Computed values

According to DFT (r2SCAN), an aluminum dopant on a scandium site neighboring a fluorine dopant on an oxygen site in C-type Sc<sub>2</sub>O<sub>3</sub> (charge -1, on the Sc site with 6 O at 2.12 Å) (remark: such values missed their lab check, which had only other elements) has a Sc 2p binding energy shift from the defect-free crystal in the initial-state approximation, for one atom 2.7 Å from the defect centre (lower value of 2 site types at this distance) of -0.63 eV, a Sc 2p BE(defective) − BE(pristine), initial state only, single atom, higher-valued of 2 kinds of site at 2.7 Å from the defect centre of 0.04 eV, an initial-state shift in Sc 2p core-electron binding energy (ΔCEBE) from its perfect-crystal value, for a single atom 3.0 Å from the defect center of -0.67 eV, an initial-state shift in Sc 2p core-electron binding energy (ΔCEBE) from its perfect-crystal value, for a single atom 3.8 Å from the defect center of -0.17 eV, an initial-state shift in Sc 2p core-electron binding energy (ΔCEBE) from its perfect-crystal value, for a single atom 3.9 Å from the defect center of -0.11 eV and an initial-state shift in Sc 2p core-electron binding energy (ΔCEBE) from its perfect-crystal value, for a single atom 4.3 Å from the defect center of -0.59 eV. At the DFT (PBEsol) level, BAs (F-43m) (under a constant hydrostatic pressure of 4 GPa, in tension along [100], other stresses relaxed, stress and strain counted from the hydrostatic state) shows a tensile stress (true) at 15% extension of 37.4 GPa, a tensile stress (true) at 17.5% extension of 42.4 GPa, a tensile stress (true) at 20% extension of 46.9 GPa, a tensile stress (true) at 22.5% extension of 50.7 GPa, a tensile stress (true) at 25% extension of 53.1 GPa and a tensile stress (true) at 27.5% extension of 54.8 GPa.